First-principles data

LiNbO3 (P21/c), -3% uniaxial strain along [010] by PBEsol => longest center-to-vertex distance in the Li coordination polyhedron 2.312 angstrom, mean strain normal to the load axis 1.171 %